Calculated properties

cubic Mg2VO4 (Fd-3m), Ta_Mg, 1/8 substitution
functional: mBEEF
density of states within about 0.4 eV of the Fermi level: 0.259 states/eV per atom
spin polarisation near the Fermi level: 99.99 %
net spin moment of the cell: 7 μB
largest spin moment on one atom: 1.826 μB

YPt5Al2 (I4/mmm)
functional: PBEsol
volume: 15.5 Å³ per atom

Ca2Ag (I4/mcm), (101) surface, 12.2 Å film
functional: r2SCAN+SOC
remark: doubtful: it includes the strain energy of another functional's geometry
surface energy: 0.58 J/m²

Ta3W2Mo3P8 (Pm), neutral W-on-Ta antisite (site 2 of 3), 32-atom cell
functional: HSE06
density of states within about 0.4 eV of the Fermi level: 0.340 states/eV per atom

hexagonal MgScCu2 (10-10) (P6_3/mmc), 11.4-Å-thick slab
functional: MS-B86bl
work function: 3.55 eV

hexagonal ScVB4 (11-20) (P6/mmm), 4.5-Å-thick slab
functional: HSE06
remark: doubtful: it includes the strain energy of another functional's geometry
surface energy: 3.56 J/m²

hexagonal Nb2RhAl3 (P6_3/mmc), neutral Rh_Al, supercell of 36 atoms
functional: WC
density of states within about 0.4 eV of the Fermi level: 0.660 states/eV per atom

A15 Fe (001) (Pm-3n), 7.2-Å-thick slab
functional: CHGNet 0.3.0 (machine-learned potential)
surface energy: 1.62 J/m²
experiment: Fe (bcc, Im-3m): mean surface energy 2.1 J/m²

SnSO5 (C2/c)
functional: MACE-MPA-0 (machine-learned potential)
shear modulus (Hill average): 32.25 GPa
Young's modulus (Hill average): 81.87 GPa
Poisson's ratio (Hill average): 0.269
longitudinal speed of sound in a polycrystal: 5.094 km/s
transverse speed of sound in a polycrystal: 2.862 km/s
elastic Debye temperature: 394.3 K

Cd5ZnSe5Te (P1), S substituting for Se (site 2 of 5), 1 in 10
functional: HSE06
calculated widest gap near the Fermi level: 1.572 eV
calculated gap between filled and empty levels: 1.572 eV

orthorhombic Hf2Zn3Ga (Pmm2), Au_Zn (next to 2 Ga and 1 Zn), 1/18 substitution
functional: r2SCAN
density of states within about 0.4 eV of the Fermi level: 0.426 states/eV per atom

tetragonal Ca3La5 (P4/mmm), neutral V_Ca (next to 12 Ca), supercell of 32 atoms
functional: r2SCAN
mean outward shift of the defect site's first shell of neighbours: -0.008 Å
largest shift of a host atom: 0.054 Å